{"formula": "intermetallic CaPtAl2", "sg": "R3m, #160", "xc": "DFT-r2SCAN", "⟨V_Bader⟩(Ca) [Å³]": 15.2, "⟨V_Bader⟩(Pt) [Å³]": 42.1, "⟨V_Bader⟩(Al) [Å³]": 14.2}
{"formula": "potassium sodium mercury phosphide K2Na2HgP2", "sg": "R-3m, #166", "xc": "r2SCAN+rVV10", "⟨V_Bader⟩(K) [Å³]": 24.0, "⟨V_Bader⟩(Na) [Å³]": 12.3, "⟨V_Bader⟩(Hg) [Å³]": 45.3, "⟨V_Bader⟩(P) [Å³]": 47.3}
{"formula": "intermetallic V6Cr5Co", "sg": "Immm, #71", "xc": "DFT-r2SCAN", "⟨V_Bader⟩(V) [Å³]": 11.1, "⟨V_Bader⟩(Cr) [Å³]": 13.5, "⟨V_Bader⟩(Co) [Å³]": 15.5}
{"formula": "Sr2BiO4", "sg": "Pbam", "xc": "DFT-r2SCAN", "⟨V_Bader⟩(Sr) [Å³]": 17.0, "⟨V_Bader⟩(Bi) [Å³]": 16.2, "⟨V_Bader⟩(O) [Å³]": 15.8}
{"formula": "ZrNbIr6", "sg": "P4/mmm", "xc": "DFT-r2SCAN", "⟨V_Bader⟩(Zr) [Å³]": 10.9, "⟨V_Bader⟩(Nb) [Å³]": 11.0, "⟨V_Bader⟩(Ir) [Å³]": 16.5}
{"formula": "RbTa3O6(SeO3)2", "sg": "P-3m1", "xc": "DFT-r2SCAN", "⟨V_Bader⟩(Rb) [Å³]": 28.1, "⟨V_Bader⟩(Ta) [Å³]": 9.1, "⟨V_Bader⟩(Se) [Å³]": 14.7, "⟨V_Bader⟩(O) [Å³]": 15.7}
{"formula": "hexagonal Laves phase ScOs2", "xc": "DFT-r2SCAN", "⟨V_Bader⟩(Sc) [Å³]": 10.3, "⟨V_Bader⟩(Os) [Å³]": 19.6}
{"formula": "intermetallic Ca2Cu2In", "sg": "Immm, #71", "xc": "DFT-r2SCAN", "⟨V_Bader⟩(Ca) [Å³]": 15.1, "⟨V_Bader⟩(Cu) [Å³]": 23.6, "⟨V_Bader⟩(In) [Å³]": 34.0}